{"compound": "AlMe2Cl adsorbate on pristine GaN(10-10)", "system": "coverage 1.01 per nm², reacted: split into AlCH3Cl (on Ga and N) and CH3 (on Ga), 1 Al-C bond opened", "method": "r²SCAN+rVV10", "remark": "not checked against measurements; counts from the monomer, though the vapour can be largely dimers; other products may be lower", "adsorption energy of the reacted state relative to the gas-phase molecule (negative if exothermic) [eV]": -3.60}
{"compound": "CO on OH/H-terminated Si(100)-(2×1), one of each per dimer, with the OH groups all on one side of the dimer row", "system": "coverage 0.85 per nm², reacted: its C on 2 Si, inserted into a surface bond, and in the surface 1 Si-Si bond opened", "method": "rev-vdW-DF2//r²SCAN+rVV10", "remark": "not checked against measurements; other products may be lower", "adsorption energy of the reacted state relative to the gas-phase molecule (negative if exothermic) [eV]": -0.46}
{"compound": "TiCl4 on p(2×2)-O/Ru(0001), 0.25 ML O in hcp hollows", "system": "coverage 0.99 per nm², reacted: split into TiCl3 (on O and Ru) and Cl (on Ru), 1 Ti-Cl bond opened", "method": "r²SCAN+rVV10", "remark": "not checked against measurements; other products may be lower", "adsorption energy of the reacted state relative to the gas-phase molecule (negative if exothermic) [eV]": -3.48}
{"compound": "SiCl4(ads) on clean Co(0001)", "system": "coverage 1.19 per nm², reacted: split into SiCl2 (on Co) and 2 × Cl (on Co), 2 Si-Cl bonds opened", "method": "vdW-DF2", "remark": "the same calculation in r2SCAN+rVV10 missed its lab check; other products may be lower", "adsorption energy of the reacted state relative to the gas-phase molecule (negative if exothermic) [eV]": -1.43}
{"compound": "acetic acid adsorbed on bare β-Si3N4(0001)", "system": "coverage 0.67 per nm², reacted: split into C2H3O (on N and Si) and OH (on Si), 1 C-O bond opened", "method": "r²SCAN+rVV10", "remark": "not checked against measurements; the surface is metastable, as it has a lower form; other products may be lower", "adsorption energy of the reacted state relative to the gas-phase molecule (negative if exothermic) [eV]": -6.06}
{"compound": "Si2H6(ads) on clean Ti(0001)", "system": "coverage 0.84 per nm², reacted: split into Si2H2 (on Ti) and 4 × H (on Ti), 4 Si-H bonds opened", "method": "RPBE", "remark": "the same calculation in r2SCAN+rVV10 missed its lab check; may include a change of the slab's magnetic state; the slab's magnetism is unchecked", "adsorption energy of the reacted state relative to the gas-phase molecule (negative if exothermic) [eV]": -5.89}
{"compound": "GaEt3 adsorbed on bare α-Al2O3(0001)", "system": "coverage 0.73 per nm², reacted: split into GaC4H10 (on Al and O) and C2H5 (on Al), 1 Ga-C bond opened", "method": "HSE06-D3//r²SCAN+rVV10", "remark": "not checked against measurements; other products may be lower", "adsorption energy of the reacted state relative to the gas-phase molecule (negative if exothermic) [eV]": -2.98}
{"compound": "SiH3(NEt2) adsorbed on Ir(111), with a quarter layer of O in fcc hollows (2×2)", "system": "coverage 0.98 per nm², reacted: split into SiC4H11N (on Ir and O), OH (with O from the surface, unbound) and H (on Ir), 2 Si-H bonds opened", "method": "r²SCAN+rVV10", "remark": "not checked against measurements; other products may be lower", "adsorption energy of the reacted state relative to the gas-phase molecule (negative if exothermic) [eV]": -4.69}
{"compound": "Si(OEt)4 adsorbed on bare rutile SnO2(110)", "system": "coverage 0.78 per nm², reacted: split into SiC6H15O3 (on O and Sn) and C2H5O (on Sn), 1 Si-O bond opened", "method": "RPBE-D3//r²SCAN+rVV10", "remark": "not checked against measurements; depends on the slab's thickness; other products may be lower", "adsorption energy of the reacted state relative to the gas-phase molecule (negative if exothermic) [eV]": -2.76}
{"compound": "CF3COOH adsorbed on bare Cu2O(111)", "system": "coverage 0.81 per nm², reacted: split into C2O2F3 (on Cu) and H (on O), 1 O-H bond opened", "method": "RPBE-D3//r²SCAN+rVV10", "remark": "not checked against measurements; other products may be lower", "adsorption energy of the reacted state relative to the gas-phase molecule (negative if exothermic) [eV]": -1.48}
{"compound": "GaBr3(ads) on clean Cu(111)", "system": "coverage 1.14 per nm², reacted: split into GaBr (on Cu) and 2 × Br (on Cu), 2 Br-Ga bonds opened", "method": "r²SCAN+rVV10", "remark": "this method missed its lab check; counts from the monomer, though the vapour can be largely dimers; other products may be lower", "adsorption energy of the reacted state relative to the gas-phase molecule (negative if exothermic) [eV]": -2.96}
{"compound": "SiHMe3 adsorbed on bare Pt(111)", "system": "coverage 0.94 per nm², reacted: split into SiC3H9 (on Pt) and H (on Pt), 1 Si-H bond opened", "method": "rev-vdW-DF2", "remark": "the same calculation in r2SCAN+rVV10 missed its lab check; other products may be lower", "adsorption energy of the reacted state relative to the gas-phase molecule (negative if exothermic) [eV]": -1.93}
{"compound": "adsorbed SF6 on clean Pnma NiSi(010), with b the shortest cell edge", "system": "coverage 0.89 per nm², reacted: split into SF3 (on Ni) and 3 × F (on Si), 3 S-F bonds opened", "method": "vdW-DF2", "remark": "not checked against measurements; the thin slab distorts; the surface is metastable, as it has a lower form; other products may be lower", "adsorption energy of the reacted state relative to the gas-phase molecule (negative if exothermic) [eV]": -7.11}
{"compound": "substrate-free MoS2 monolayer with sulfur vacancies on 1/16 of its top-face S sites and adsorbed MoO2Cl2", "system": "coverage 0.72 per nm², reacted: split into MoOCl2 (on S) and O (on Mo), 1 Mo-O bond opened", "method": "r²SCAN+rVV10", "remark": "not checked against measurements; other products may be lower", "adsorption energy of the reacted state relative to the gas-phase molecule (negative if exothermic) [eV]": -1.37}
{"compound": "HCHO adsorbed on amorphous HfO2 with 6.7 OH per nm²", "system": "coverage 0.84 per nm², reacted: CH3O2 (with OH from the surface, on Hf)", "method": "RPBE-D3//r²SCAN+rVV10", "remark": "not checked against measurements; one small patch, and a learned potential made the glass; other products may be lower", "adsorption energy of the reacted state relative to the gas-phase molecule (negative if exothermic) [eV]": -0.85}
{"compound": "atomic F adsorbed on hydroxylated MgO(111), with 13.1 bridging OH per nm²", "system": "coverage 1.09 per nm², reacted: on 3 Mg, HO came loose from the slab, and in the surface 3 Mg-O bonds opened", "method": "RPBE-D3//r²SCAN+rVV10", "remark": "not checked against measurements; other products may be lower", "adsorption energy of the reacted state relative to the gas-phase molecule (negative if exothermic) [eV]": -2.36}
{"compound": "AlCl3 adsorbate on a clean AlN(10-10) substrate", "system": "coverage 1.08 per nm², reacted: split into AlCl2 (on Al and N) and Cl (on Al), 1 Al-Cl bond opened", "method": "RPBE-D3//r²SCAN+rVV10", "remark": "not checked against measurements; counts from the monomer, though the vapour can be largely dimers; other products may be lower", "adsorption energy of the reacted state relative to the gas-phase molecule (negative if exothermic) [eV]": -4.03}
{"compound": "H3SiNMe2 adsorbed on the clean Mo(110) surface", "system": "coverage 0.89 per nm², reacted: split into SiC2H6N (on Mo) and 3 × H (on Mo), 3 Si-H bonds opened", "method": "rev-vdW-DF2", "remark": "the same calculation in r2SCAN+rVV10 missed its lab check; other products may be lower", "adsorption energy of the reacted state relative to the gas-phase molecule (negative if exothermic) [eV]": -3.67}
{"compound": "hexafluoroacetylacetone (enol) adsorbed on Si0.5Ge0.5(100), with OH on each dimer's Si and H on its Ge, on alternate sides of the row", "system": "coverage 0.82 per nm², reacted: 1 of its O on 1 Si, 1 of its C on 1 Ge, inserted into a surface bond, and in the surface 1 Ge-Si bond opened", "method": "RPBE-D3//r²SCAN+rVV10", "remark": "not checked against measurements; one random arrangement of the alloy; other products may be lower", "adsorption energy of the reacted state relative to the gas-phase molecule (negative if exothermic) [eV]": -0.73}
{"compound": "atomic Cl adsorbed on amorphous SiO2 with 2.1 OSiMe3 and 2.1 OH per nm²", "system": "coverage 0.69 per nm², reacted: on 1 Si, CH3 came loose from the slab, and in the surface 1 Si-C bond opened", "method": "HSE06-D3//r²SCAN+rVV10", "remark": "not checked against measurements; one small patch, and a learned potential made the glass; the surface is metastable, as it has a lower form; other products may be lower", "adsorption energy of the reacted state relative to the gas-phase molecule (negative if exothermic) [eV]": -1.20}
{"compound": "Zr(NMe2)4 adsorbed on bare monoclinic ZrO2(-111)", "system": "coverage 0.75 per nm², reacted: split into ZrC6H18N3 (on O and Zr) and C2H6N (on Zr), 1 Zr-N bond opened", "method": "HSE06-D3//r²SCAN+rVV10", "remark": "not checked against measurements; other products may be lower", "adsorption energy of the reacted state relative to the gas-phase molecule (negative if exothermic) [eV]": -4.35}
{"compound": "BuPO3H2 adsorbed on TiN(111), with a full layer of O in the places of the next N", "system": "coverage 0.68 per nm², reacted: split into C4H10PO3 (on Ti) and H (on O), 1 O-H bond opened", "method": "vdW-DF2", "remark": "not checked against measurements; an idealized termination; other products may be lower", "adsorption energy of the reacted state relative to the gas-phase molecule (negative if exothermic) [eV]": -2.50}
{"compound": "SiH3(NMe2) adsorbed on Ge(100)-(2×1), with one Cl on each dimer atom", "system": "coverage 0.78 per nm², reacted: split into SiC2H8NCl (with Cl from the surface, unbound) and H (on Ge), 1 Si-H bond opened", "method": "r²SCAN+rVV10", "remark": "not checked against measurements; other products may be lower", "adsorption energy of the reacted state relative to the gas-phase molecule (negative if exothermic) [eV]": -0.90}
{"compound": "InMe3 adsorbed on fluorinated rutile TiO2(110), with 5.2 terminal F and 5.2 bridging F per nm²", "system": "coverage 0.87 per nm², reacted: split into InCH3 (on F and O) and C2H6 (unbound), 2 In-C bonds opened and 1 C-C bond formed", "method": "r²SCAN+rVV10", "remark": "not checked against measurements; depends on the slab's thickness; the surface is metastable, as it has a lower form; other products may be lower", "adsorption energy of the reacted state relative to the gas-phase molecule (negative if exothermic) [eV]": -3.47}
{"compound": "SiMe3Cl adsorbed on bare bixbyite Y2O3(111)", "system": "coverage 0.52 per nm², reacted: split into SiC3H9 (on O and Y) and Cl (on Y), 1 Si-Cl bond opened", "method": "RPBE-D3//r²SCAN+rVV10", "remark": "not checked against measurements; other products may be lower", "adsorption energy of the reacted state relative to the gas-phase molecule (negative if exothermic) [eV]": -3.15}
{"compound": "SF4(ads) on clean W(110)", "system": "coverage 0.88 per nm², reacted: split into S (on W) and 4 × F (on W), 4 S-F bonds opened", "method": "r²SCAN+rVV10", "remark": "this method missed its lab check; other products may be lower", "adsorption energy of the reacted state relative to the gas-phase molecule (negative if exothermic) [eV]": -11.86}
{"compound": "H3SiNMe2 adsorbed on the clean Pd(111) surface", "system": "coverage 0.95 per nm², reacted: split into SiC2H7N (on Pd) and 2 × H (on Pd), 2 Si-H bonds opened", "method": "rev-vdW-DF2", "remark": "the same calculation in r2SCAN+rVV10 missed its lab check", "adsorption energy of the reacted state relative to the gas-phase molecule (negative if exothermic) [eV]": -3.49}
{"compound": "SiI4 on clean CoSi2(111) with a Si-Co-Si trilayer termination", "system": "coverage 0.91 per nm², reacted: split into SiI2 (on Co and Si) and 2 × I (on Co and Si), 2 I-Si bonds opened", "method": "r²SCAN+rVV10", "remark": "not checked against measurements; other products may be lower", "adsorption energy of the reacted state relative to the gas-phase molecule (negative if exothermic) [eV]": -3.36}
{"compound": "Co(CO)3(NO) adsorbed on bare C54-TiSi2(001)", "system": "coverage 0.64 per nm², reacted: split into CoC3O3 (on Si and Ti), N (on Si and Ti) and O (on Si and Ti), 1 Co-N and 1 N-O bonds opened", "method": "optB88-vdW", "remark": "not checked against measurements; the thin slab distorts; the surface is metastable, as it has a lower form; other products may be lower", "adsorption energy of the reacted state relative to the gas-phase molecule (negative if exothermic) [eV]": -7.78}
{"compound": "SiCl4 adsorbate on a clean GaP(110) substrate", "system": "coverage 0.80 per nm², reacted: split into SiCl3 (on P) and Cl (on Ga), 1 Si-Cl bond opened", "method": "rev-vdW-DF2//r²SCAN+rVV10", "remark": "the same calculation in r2SCAN+rVV10 missed its lab check; other products may be lower", "adsorption energy of the reacted state relative to the gas-phase molecule (negative if exothermic) [eV]": -1.30}
{"compound": "H2S on an initially clean, non-crystalline InGaZnO4 surface", "system": "coverage 0.86 per nm², reacted: split into SH (on Zn) and H (on O), 1 S-H bond opened", "method": "rev-vdW-DF2//r²SCAN+rVV10", "remark": "not checked against measurements; one small patch, and a learned potential made the glass; other products may be lower", "adsorption energy of the reacted state relative to the gas-phase molecule (negative if exothermic) [eV]": -1.81}